Q: What does r²SCAN give for Ti3In3Al2 (P-62m)?
A: The E_f is -0.27 eV per atom.

Task: estimate the PET-OMat-S (machine-learned potential) result for ordered EuPd2As0.5P1.5 (Amm2).
Answer: E_f -0.89 eV per atom

Task: estimate the SevenNet-0 (machine-learned potential) result for intermetallic AuPdIn2 (Pm) (remark: doubtful).
Answer: E_f -0.35 eV per atom

Q: What does MS1 give for intermetallic NbNi4 (I4/m)?
A: The E_f is -0.17 eV per atom.

Task: estimate the HSE06+D3(BJ) result for InTe (Fmm2) (remark: doubtful: it includes the strain energy of another functional's geometry).
Answer: E_f -0.35 eV per atom
In experiments on InTe (I4/mcm), the formation enthalpy is -17.2 kcal/mol, or -0.373 eV/atom (298 K).

Q: What does PBEsol give for Co4LuYCa2Ge4 (C2/m)?
A: The E_f is -0.49 eV per atom.

Task: estimate the PET-OMat-S (machine-learned potential) result for intermetallic NaCaBi (F-43m).
Answer: E_f -0.64 eV per atom

Q: What does r²SCAN give for intermetallic BaInAu2Zn (I-4m2)?
A: The E_f is -0.58 eV per atom.

Task: estimate the PBEsol result for intermetallic TiCu2Al (P63/mmc).
Answer: E_f -0.28 eV per atom

Task: estimate the r²SCAN result for ordered Ba0.5Sr0.5Ge2P2 (P2/m) (remark: doubtful: it includes the strain energy of another functional's geometry).
Answer: E_f -0.43 eV per atom

Q: What does vdW-DF-cx give for intermetallic CaPdAl6 (P4/mmm)?
A: The E_f is -0.38 eV per atom.

Q: What does r2SCAN+rVV10 give for CaCuO2 (P4/mmm)?
A: The E_f is -2.05 eV per atom.

Task: estimate the PBEsol result for ordered Cd0.2Zn0.8S0.2Se0.8 (R3m).
Answer: E_f -0.65 eV per atom

Q: What does LDA give for Zr2AlN (R-3m) (remark: doubtful: it includes the strain energy of another functional's geometry)?
A: The E_f is -1.39 eV per atom.

Q: What does r²SCAN give for PtBaSO6 (P312)?
A: The E_f is -1.43 eV per atom.

Task: estimate the LAK result for intermetallic Ti3Ru (Fm-3m) (remark: doubtful: the cells may be in different spin or electronic states, so their differences needn't come from the stated change).
Answer: E_f -0.28 eV per atom

Task: estimate the TM result for MgZrPtAg (F-43m).
Answer: E_f -0.51 eV per atom

Q: What does PET-OMAD-S (machine-learned potential) give for MgZn4Se5 (I-4)?
A: The E_f is -0.77 eV per atom.

Task: estimate the HSE06 result for ordered MgS0.4Te0.6 (I-4m2) (remark: doubtful: it includes the strain energy of another functional's geometry).
Answer: E_f -1.22 eV per atom

Task: estimate the r²SCAN result for intermetallic Rh2NiIn4 (I4/mmm).
Answer: E_f -0.34 eV per atom

Q: What does WC give for intermetallic Ba2Pt2Zn (Immm) (remark: doubtful: it includes the strain energy of another functional's geometry)?
A: The E_f is -0.63 eV per atom.

Q: What does r²SCAN give for ordered NiGa0.5Al0.5 (P4/mmm)?
A: The E_f is -0.52 eV per atom.

Q: What does r²SCAN give for GaSiCN (P3m1)?
A: The E_f is -0.54 eV per atom.

Task: estimate the PBEsol result for BaSrHgSb2 (Cmc21).
Answer: E_f -0.88 eV per atom

Task: estimate the PBEsol result for intermetallic In4Sn3Pb (C222).
Answer: E_f 0.00 eV per atom

Q: What does r²SCAN give for intermetallic HfZr2Ag (P4/mmm)?
A: The E_f is -0.08 eV per atom.

Task: estimate the r²SCAN result for TaRh2Cu (P4/mmm).
Answer: E_f -0.49 eV per atom

Task: estimate the SevenNet-l3i5 (machine-learned potential) result for nickel gallium arsenide (NiGaAs) (P4/nmm).
Answer: E_f -0.19 eV per atom

Q: What does PBEsol+D3 give for GaAg2BTe2Se2 (C2)?
A: The E_f is -0.10 eV per atom.

Task: estimate the r²SCAN result for GaMn2C MAX phase.
Answer: E_f -0.21 eV per atom

Q: What does MS-B86bl give for LuB2C2 (P4/mbm)?
A: The E_f is -0.42 eV per atom.

Q: What does r2SCAN+D3(BJ) give for HfSnSSe3 (Cm)?
A: The E_f is -1.07 eV per atom.